Calculated properties

crystal & symmetry & case & theory & calculated widest band gap in the vicinity of the Fermi level [eV] & calculated gap between the highest occupied and lowest unoccupied levels [eV] \\
\hline
caesium hexafluoroplatinate(IV) & Fm-3m & F-site O (OF), doped with 4.17% oxygen & WC & 1.577 & 0.000 \\
yttrium monoaluminate & R-3c & - & hybrid DFT (HSE06) & 6.749 & 6.749 \\